crystal, symmetry, method, volume [Å³/atom]
RuCuZn, P4/nmm, GGA-PBEsol, 12.7
Be4Te3Se, Amm2, BEEF-vdW, 22.6
Ga4B2As3Sb3, P3m1, r2SCAN+SOC, 22.7
LiYTe2, R-3m, r²SCAN, 28.9